r2SCAN run on Ru6CaSiP3 (space group P-6m2) finished: magnetic moment per atom = 0.0 μ_B/atom
r2SCAN run on K2SiTe3 (space group C2/m) finished: magnetic moment per atom = 0.0 μ_B/atom